First-principles data

Ca2MgAg3 (P-3m1) by HISS => mean density of states in a window of roughly ±0.4 eV centred on EF 0.427 states/eV per atom
YOCl (R-3m), N substituting for O, 1 in 8 by HSE06+D3 => calculated largest Eg near the Fermi energy 2.764 eV, calculated E_LUMO − E_HOMO 2.432 eV, M_tot per cell 1 μ_B, maximum site-projected spin moment 0.543 μ_B
ZnCd4Se4S (I-4) by r²SCAN => atomic volume 27 Å^3/atom
Pt8Ni (I4/mmm) by optB88-vdW (remark: doubtful) => net magnetization 0.2 μB/atom
TaRu5Si4, slab model of the (101) surface, thickness t ≈ 9 Å (ordered-cell indices) by MS1 => work function Φ 4.6 eV
CaAu2Al (Pnma) by r2SCAN+SOC => mean density of states in a window of roughly ±0.4 eV centred on EF 0.324 states/eV per atom
AgIn2PSe2 (I-4m2), (100) surface, 8.4 Å film by PBEsol => specific surface energy 0.5 J m⁻²
RaPtBiO6 (P312), neutral Pt interstitial (Pt_i), supercell of 27 atoms by N12 => mean density of states in a window of roughly ±0.4 eV centred on EF 0.624 states/eV per atom